Calculated properties

- Cd₂ZnSeTe₂ [C222]: DFT-HSE06 calculated minimum direct energy gap 1.112 eV
- ordered Rb₀.₅Li₀.₅Br [R3̄m]: r²SCAN0+SOC calculated minimum direct energy gap 6.231 eV
- Zn2GaPN4 [I-4], +3% biaxial strain in the (001) plane: r²SCAN+D4 calculated minimum direct energy gap 3.290 eV
- ilmenite-type LiNbO₃ [R3̄], +1% isotropic strain within the (112̄0) plane: DFT (LDA) calculated minimum direct energy gap 4.008 eV; vs experimental value: unstrained LiNbO3 (R3c): smallest direct gap = 4.3 eV (single crystal, 298 K, direct transition)
- Ba₂Bi₂O₂S₃ [C2/m], -1.5% isotropic strain within the (100) plane: PBEsol+D3(BJ) calculated minimum direct energy gap 1.721 eV
- thortveitite (Sc₂Si₂O₇) [C2/m], +2.4% biaxial strain parallel to (001), zero out-of-plane strain: DD-r²SCANH calculated minimum direct energy gap 8.022 eV
- RbNa2H3 [Immm], +1.5% uniaxial strain along [001], other dimensions held: DFT-PBEsol calculated minimum direct energy gap 2.955 eV
- LaH₂I [R3̄m], [112̄0]–[11̄00] shear strain: +4.5%: vdW-DF-C09 calculated minimum direct energy gap 2.350 eV
- TlInCl₃ [R3]: DFT-HSE06 calculated minimum direct energy gap 3.060 eV
- SrCaNCl [R3̄m]: DD-r²SCANH calculated minimum direct energy gap 4.054 eV
- BeZn₃Te₄ [P4̄3m], +0.75% isotropic strain within the (111) plane: Hartree-Fock calculated minimum direct energy gap 8.087 eV
- SrB₂PtO₆ [R3̄], +3% biaxial strain parallel to (112̄0), zero out-of-plane strain: mTASK calculated minimum direct energy gap 3.035 eV